ordered K0.5Na0.5TaO3 (Fm-3m), Li_{Na} center, 1/4 substitution by HSE06 hybrid DFT → theoretical maximum gap around the Fermi energy 3.652 eV, theoretical HOMO-LUMO gap 3.652 eV
ordered PbS0.25Te0.75 (C2/m) by PET-OMat-S (machine-learned potential) → mean atomic volume 33.2 A^3/atom
ordered Ba0.5Sr1.5CuO3 (C2) by DFT-LDA → density of states within about 0.4 eV of the Fermi energy 0.138 states/eV per atom
Ga4AlPSb4 (R3m), (11-20) surface, 4.2 Å film by PET-OMAD-S (machine-learned potential) → specific surface energy 0.46 J/m2